the LaTlO2 (0001) surface (P-3m1) was studied in r2SCAN, where its semilocal ionisation energy equals 4.87 eV and its semilocal electron affinity equals 2.54 eV.
Within r2SCAN, SnTiIr2 (Fm-3m) is found to have a largest atomic moment of 0.70 μB, a magnetisation of 0.36 T, a size of the spin polarisation at Fermi level of 87 % and a lead of parallel spins over the best other order of 35.3 meV per magnetic atom.
Within r²SCAN+rVV10, CsSb4O6Cl (P6/mmm) is found to have a volume of 22.6 Å³/atom.
Within r2SCAN, TlVO5Se (Pna21) is found to have a volume of 15.3 Å³/atom.
Within DD-r²SCANH with spin-orbit coupling, BiBaKO4 (I4mm) is found to have an excess of the least direct gap over the band gap by DD-r2SCANH of 0.39 eV.
Within r2SCAN, KNaGdTaO5 (P4/nmm) is found to have a formation energy of -2.97 eV/atom.
the A15 AlMo3 (211) surface was studied in r2SCAN, where its surface energy equals 3.08 J/m2.
Within r2SCAN, orthorhombic MgSiN2 (Pna21) is found to have a density of 3.15 g/cm³ and an energy above competing phases of -212 meV/atom. Measurements on it find a density of 3140 kg/m³, or 3.14 g/cm³ (ceramic, 300 K).
Within r²SCAN+rVV10, the AlZn2AgSe4 (110) surface (I-42m) is found to have a semilocal electron affinity of 4.26 eV and a semilocal ionisation energy of 5.93 eV.
Within r2SCAN, AgPd2Re2 (P-3m1) is found to have a volume of 15.2 Å³/atom.
Within r2SCAN, the (100) surface of Ba2CaPd2 (P4/mbm) (another cut) is found to have a surface energy of 0.49 J/m2.
Within r2SCAN, Ga2Ni4Lu (P42/mnm) is found to have a volume of 13.6 Å³/atom.
Within r2SCAN, Ir3Co5P4 (P-4m2) is found to have a density of 11.13 g/cm³, an energy above competing phases of 16 meV/atom, a cohesive energy of 5.33 eV/atom and a states at Fermi level of 0.37 per eV per atom.
Within HSE06, matlockite-type BaIF (P4/nmm) is found to have a theoretical least direct gap of 4.99 eV.
PdH (Fm-3m) was studied in r2SCAN, where its formation energy equals -0.06 eV/atom.
Within r2SCAN, Al4TbLa (F-43m) is found to have a density of 5.27 g/cm³, an energy above competing phases of 23 meV/atom and a states at Fermi level of 0.79 per eV per atom.
SnTi3LaSb3 (Fmmm) was studied in r2SCAN, where its formation energy equals -0.73 eV/atom.
Ru2NiKAs3 (Immm) was studied in r²SCAN+rVV10, where its density equals 5.70 g/cm³, its cohesive energy equals 4.47 eV/atom and its states at Fermi level equals 0.299 per eV per atom.
Within PBE, CsRu2Se2 (I4/mmm) is found to have a density of 6.72 g/cm³, a cohesive energy of 4.34 eV/atom and a states at Fermi level of 0.34 per eV per atom.
Zn6Cd4Ba5O15 (C2/m) was studied in r2SCAN, where its binding energy of a hydrogen-like donor equals 2.47 meV, its orbital radius of a hydrogen-like donor equals 62.7 Å and its static permittivity that screens a point charge equals 49.2.
the Si(001) surface with 2 Ge, 1 Si and 2 H atoms added (configuration 133726) was studied in PBEsol, where its energy from the start equals -1.62 eV.
Within r²SCAN+rVV10, Ga7Pt3 (Im-3m) is found to have a formation energy of -0.55 eV/atom.
Within PBE, the Ni2LaP2 (101) surface (I4/mmm) (treated as non-magnetic) is found to have a surface energy of 1.00 J/m2.
Within r2SCAN, CuTmS2 (P3m1) is found to have a density of 6.29 g/cm³ and an energy above competing phases of -17 meV/atom.